DFT results

monoclinic HfO2 (P21/c), nearest-neighbor Si_Hf–Si_Hf pair, charge +1, spin 1/2, about C1 symmetry, nucleus: O with 3 Hf at 2.07 to 2.17 Å and 1 O at 2.13 Å, 2.13 Å from the atom with the most spin by HSE06 => principal component of A(¹⁷O) with the smallest absolute value -2.16 MHz, intermediate-magnitude principal value of the ¹⁷O hyperfine tensor -2.69 MHz, oxygen-17 hyperfine interaction tensor eigenvalue farthest from zero -221 MHz, core-polarization contribution to the ¹⁷O isotropic hyperfine coupling constant 62.4 MHz